Calculated properties

Within TPSS, rhombohedral LaCo2Ga in R-3m is found to have a D(E) averaged from about 0.2 eV below to about 0.2 eV above E_F of 1.379 states/eV per atom, an avg. Fermi velocity v_F of 2.209 10⁵ m/s, a degree of spin polarisation around E_F of -38.03 % and a largest on-site spin moment of 1.196 Bohr magnetons.
hexagonal ScHf3Nb2 in P-62m was studied in LDA, where its D(E) averaged from about 0.2 eV below to about 0.2 eV above E_F equals 1.245 states/eV per atom.
cubic Rh2ZnAl in Fm-3m was studied in HISS, where its D(E) averaged from about 0.2 eV below to about 0.2 eV above E_F equals 0.199 states/eV per atom and its avg. Fermi velocity v_F equals 10.98 10⁵ m/s.
tetragonal Hf5Cd in P4/mmm was studied in LDA, where its D(E) averaged from about 0.2 eV below to about 0.2 eV above E_F equals 1.193 states/eV per atom.
Within TM, cubic FeCo2Zn in Fm-3m is found to have a D(E) averaged from about 0.2 eV below to about 0.2 eV above E_F of 0.760 states/eV per atom, an avg. Fermi velocity v_F of 2.687 10⁵ m/s, a degree of spin polarisation around E_F of -47.56 % and a largest on-site spin moment of 2.615 Bohr magnetons.
Au2Sn in P4/nmm was studied in LDA, where its D(E) averaged from about 0.2 eV below to about 0.2 eV above E_F equals 0.324 states/eV per atom.
Within AM05, cubic Nb3Ru in Fm-3m (at a pressure of 15 GPa) is found to have a D(E) averaged from about 0.2 eV below to about 0.2 eV above E_F of 0.500 states/eV per atom and an avg. Fermi velocity v_F of 5.958 10⁵ m/s.
Within PBEsol, Nb5Hf in C2/m (on the lattice of Nb5V) is found to have a D(E) averaged from about 0.2 eV below to about 0.2 eV above E_F of 1.450 states/eV per atom.
Within HISS, hcp Al in P63/mmc (+1.6% uniaxial strain along [0001]) (remark: doubtful: the k-mesh, or the interpolation on it, may be too coarse) is found to have a D(E) averaged from about 0.2 eV below to about 0.2 eV above E_F of 0.362 states/eV per atom.
Within r2SCAN, orthorhombic V2CSi in Pmn21 (constrained to the Mo2CSi lattice) is found to have a D(E) averaged from about 0.2 eV below to about 0.2 eV above E_F of 0.546 states/eV per atom.
cubic Zn2Si in Fm-3m was studied in PBEsol, where its D(E) averaged from about 0.2 eV below to about 0.2 eV above E_F equals 0.215 states/eV per atom, its avg. Fermi velocity v_F equals 10.13 10⁵ m/s, its polycrystalline shear modulus in the Voigt-Reuss-Hill approximation equals 24.56 GPa, its Young's modulus E in the Hill approximation equals 67.20 GPa, its C11 equals 107.6 GPa and its C12 equals 73.22 GPa.
cubic MnRh2Al in Fm-3m was studied in OFR2, where its D(E) averaged from about 0.2 eV below to about 0.2 eV above E_F equals 0.586 states/eV per atom, its avg. Fermi velocity v_F equals 2.208 10⁵ m/s, its degree of spin polarisation around E_F equals 82.00 % and its largest on-site spin moment equals 3.470 Bohr magnetons.
orthorhombic Pd3S in Cmcm was studied in vdW-DF-cx, where its D(E) averaged from about 0.2 eV below to about 0.2 eV above E_F equals 0.387 states/eV per atom.
cubic Ni2Al in Fd-3m (constrained to the Ni2In lattice) was studied in PBEsol, where its D(E) averaged from about 0.2 eV below to about 0.2 eV above E_F equals 1.349 states/eV per atom and its largest on-site spin moment equals 0.000 Bohr magnetons.
Within r2SCAN, trigonal SiGe4C in P3m1 (at a pressure of 3 GPa) is found to have a D(E) averaged from about 0.2 eV below to about 0.2 eV above E_F of 0.070 states/eV per atom.
Within LDA, tetragonal AgCo2Al3 in P4/mmm is found to have a D(E) averaged from about 0.2 eV below to about 0.2 eV above E_F of 0.508 states/eV per atom.
Within PBEsol, CrB-type ScSi in Cmcm (at 5 GPa) is found to have a D(E) averaged from about 0.2 eV below to about 0.2 eV above E_F of 0.504 states/eV per atom and an avg. Fermi velocity v_F of 4.401 10⁵ m/s.
Within rMGGAC, cubic LiAgZnIn in F-43m is found to have a D(E) averaged from about 0.2 eV below to about 0.2 eV above E_F of 0.235 states/eV per atom and an avg. Fermi velocity v_F of 12.93 10⁵ m/s.
tetragonal InNi2Sn in P4/mmm (constrained to the PdNi2Sn lattice) was studied in r2SCAN+rVV10, where its D(E) averaged from about 0.2 eV below to about 0.2 eV above E_F equals 0.387 states/eV per atom, its avg. Fermi velocity v_F equals 6.737 10⁵ m/s and its largest on-site spin moment equals 0.000 Bohr magnetons.
TiV2Ru in Immm was studied in PBEsol, where its D(E) averaged from about 0.2 eV below to about 0.2 eV above E_F equals 0.651 states/eV per atom, its avg. Fermi velocity v_F equals 4.419 10⁵ m/s, its polycrystalline shear modulus in the Voigt-Reuss-Hill approximation equals 100.4 GPa, its Young's modulus E in the Hill approximation equals 260.5 GPa, its intraband plasma frequency ω_p (isotropic average) equals 5.454 eV and its direction-averaged ρλ equals 8.638 10⁻¹⁶ Ω m².
Within vdW-DF-cx, NiSe2 in P-3m1 is found to have a D(E) averaged from about 0.2 eV below to about 0.2 eV above E_F of 0.507 states/eV per atom and an avg. Fermi velocity v_F of 4.954 10⁵ m/s.
Within HSE06, η-Ti3N2 is found to have a D(E) averaged from about 0.2 eV below to about 0.2 eV above E_F of 0.258 states/eV per atom, a polycrystalline shear modulus in the Voigt-Reuss-Hill approximation of 161.5 GPa, a Young's modulus E in the Hill approximation of 395.0 GPa, a C11 of 477.9 GPa, a C12 of 100.1 GPa and a C13 of 124.7 GPa.
tetragonal Ag2ZnPbSe4 in I-42m (at a pressure of 3 GPa) was studied in optPBE-vdW, where its D(E) averaged from about 0.2 eV below to about 0.2 eV above E_F equals 0.355 states/eV per atom.
AgCuPS4 in I-4 (-4.5% biaxial strain in the (001) plane, other dimensions held) was studied in r2SCAN, where its D(E) averaged from about 0.2 eV below to about 0.2 eV above E_F equals 0.712 states/eV per atom, its strain-induced change in total energy equals 26.95 meV atom⁻¹ and its mean biaxial stress (tension positive) equals -4.684 GPa.
hexagonal TaZn5 in P-62m was studied in LDA, where its D(E) averaged from about 0.2 eV below to about 0.2 eV above E_F equals 0.527 states/eV per atom.
Within LDA, rhombohedral Sc4Au3In in R-3m is found to have a D(E) averaged from about 0.2 eV below to about 0.2 eV above E_F of 0.849 states/eV per atom.
Within r2SCAN, tetragonal NbMoCu6 in P4/mmm (constrained to the NbMoAl6 lattice) is found to have a D(E) averaged from about 0.2 eV below to about 0.2 eV above E_F of 0.729 states/eV per atom, a degree of spin polarisation around E_F of -4.48 % and a largest on-site spin moment of 2.071 Bohr magnetons.
δ-Sb2Te (-0.8% [1-100] uniaxial strain) was studied in r2SCAN+D3(BJ), where its D(E) averaged from about 0.2 eV below to about 0.2 eV above E_F equals 0.073 states/eV per atom, its strain-induced change in total energy equals 0.318 meV atom⁻¹ and its uniaxial stress (tension positive) equals -0.379 GPa.
Within SCAN, rhombohedral WAl5 in R32 (+3.6% [1-100] uniaxial strain) is found to have a D(E) averaged from about 0.2 eV below to about 0.2 eV above E_F of 0.238 states/eV per atom.
Within PBEsol, hexagonal Cu3Ag3Al2 in P-62m (constrained to the Au3Ag3Al2 lattice) is found to have a D(E) averaged from about 0.2 eV below to about 0.2 eV above E_F of 0.270 states/eV per atom.
Within LDA, cubic AgScIrPt in F-43m is found to have a D(E) averaged from about 0.2 eV below to about 0.2 eV above E_F of 0.651 states/eV per atom and an avg. Fermi velocity v_F of 4.349 10⁵ m/s.
tetragonal ZrCo2As2 in I4/mmm (constrained to the ZrCo2P2 lattice) was studied in r2SCAN+rVV10, where its D(E) averaged from about 0.2 eV below to about 0.2 eV above E_F equals 0.311 states/eV per atom, its degree of spin polarisation around E_F equals -13.24 % and its largest on-site spin moment equals 0.664 Bohr magnetons.